Computed values

| formula | symmetry | case | theory | result |
|---|---|---|---|---|
| hexagonal MoP | P-6m2 | - | r2SCAN meta-GGA | near-Fermi-level density of states (DOS, window half-width ≈ 0.4 eV) 0.389 states/eV per atom |
| tetragonal Ag2Rh | I4/mmm | - | DFT (PBEsol) | E_f 0.23 eV per atom |
| hexagonal VTiS2Te2 | P-6m2 | on the lattice of TiMoS2Te2 | rVV10 | near-Fermi-level density of states (DOS, window half-width ≈ 0.2 eV) 0.781 states/eV per atom; spin polarization near EF 30.65 %; maximum spin magnetic moment on a single atom 0.913 Bohr magnetons |
| tetragonal RhSrSi | P4/nmm | on the lattice of SrCoSi | HSE06 hybrid DFT | theoretical band gap 0.00 eV |